formula	symmetry	theory	result	experiment
NaAu3TiTe4	P-43m	HSE06	calculated least direct gap 1.83 eV	-
BeAlAsTe	Pca2_1	HSE06	calculated least direct gap 2.55 eV; calculated band gap with spin-orbit coupling 2.32 eV; density 4.37 g/cm³; energy above competing phases 23 meV/atom	-
Pb3SnTe4	P4/mmm	HSE06	calculated least direct gap 0.65 eV	-
CdInSbTe	Pmn2_1	HSE06	calculated least direct gap 0.86 eV	-
Gd4NiHf2O12	P1	HSE06	calculated least direct gap 2.64 eV	-
VOF3	Imm2	HSE06	calculated least direct gap 4.85 eV	-
BaAu2O4	Cmmm	HSE06	calculated least direct gap 3.53 eV; calculated band gap with spin-orbit coupling 3.15 eV; density 7.94 g/cm³; energy above competing phases 63 meV/atom	-
Ca2SnO4	Pbam	HSEsol	calculated least direct gap 4.67 eV; calculated band gap with spin-orbit coupling 4.58 eV; density 4.92 g/cm³; energy above competing phases -26 meV/atom	band gap = 5.05 eV